First-principles data

Q: What does r2SCAN give for LaZnGaAl2 [I-4m2]?
A: The field gradient Vzz (La) is 3.79 ×10²¹ V/m², the field gradient's asymmetry (La) is 0.00, the quadrupole coupling size (La) is 18.9 MHz, the highest NQR line (La) is 4.05 MHz, the field gradient Vzz (Zn) is -5.03 ×10²¹ V/m² and the field gradient's asymmetry (Zn) is 0.00.

Task: estimate the r²SCAN+rVV10 result for AcAgSeS [R-3m].
Answer: field gradient Vzz (S) 0.59 ×10²¹ V/m², field gradient's asymmetry (S) 0.00, quadrupole coupling size (S) 0.983 MHz and highest NQR line (S) 0.492 MHz

Task: estimate the r2SCAN result for Ta2CrRh [P4/mmm].
Answer: field gradient Vzz (Ta) 1.56 ×10²¹ V/m², field gradient's asymmetry (Ta) 0.00, quadrupole coupling size (Ta) 119 MHz, highest NQR line (Ta) 25.6 MHz, field gradient Vzz (Cr) 2.53 ×10²¹ V/m² and field gradient's asymmetry (Cr) 0.00

Task: estimate the r²SCAN+U result for FrMgCoF6 [Imma].
Answer: field gradient Vzz (Co) 22.0 ×10²¹ V/m², field gradient's asymmetry (Co) 0.37, quadrupole coupling size (Co) 223 MHz and highest NQR line (Co) 47.1 MHz

Task: estimate the r2SCAN result for La2Ni3Rh [R-3m].
Answer: field gradient Vzz (La) -1.00 ×10²¹ V/m², field gradient's asymmetry (La) 0.00, quadrupole coupling size (La) 4.96 MHz, highest NQR line (La) 1.06 MHz, field gradient Vzz (Ni) 3.30 ×10²¹ V/m² and field gradient's asymmetry (Ni) 0.99

Task: estimate the r2SCAN result for Sc2Ni15Ir2 [R-3m].
Answer: field gradient Vzz (Sc) -0.02 ×10²¹ V/m²

Q: What does r²SCAN+rVV10 give for BaBeCl4 [P21/m]?
A: The field gradient Vzz (Ba) is -4.26 ×10²¹ V/m², the field gradient's asymmetry (Ba) is 0.35, the quadrupole coupling size (Ba) is 24.3 MHz, the highest NQR line (Ba) is 12.4 MHz, the field gradient Vzz (Be) is -0.048 ×10²¹ V/m² and the field gradient's asymmetry (Be) is 0.61.

Q: What does r²SCAN+rVV10 give for Cs5SiP3 [Pnma]?
A: The field gradient Vzz (Si) is 6.12 ×10²¹ V/m² and the field gradient's asymmetry (Si) is 0.08.